Calculations on the (116) surface of tetragonal TiGa₂ (I4₁/amd) with r2SCAN yield a r²SCAN adsorption energy of H of -0.51 eV, a r²SCAN adsorption energy of S of -2.18 eV and a difference in adsorption energies (H minus S) at the r²SCAN level of 1.67 eV. With PBEsol, we obtain for trigonal BiCo₂O₆ (P3̄1m) a largest local moment of 0.51 μ_B, a μ_0M of 0.20 T, a Fermi-level spin polarization magnitude of 52 % and a lowest energy among non-FM spin configurations, referenced to FM of 16 meV per magnetic atom.